First-principles data

Compound	Case	Functional	Remark	Formation energy ΔE_f with respect to gaseous CH4 and H2 [eV]
star-C4 adsorbed on Si-terminated Mo3Si(110)	star-C4: three bare carbon atoms around a fourth	optB88-vdW//rev-vdW-DF2	the same calculation in rev-vdW-DF2 missed its lab check; the surface itself rearranges	8.31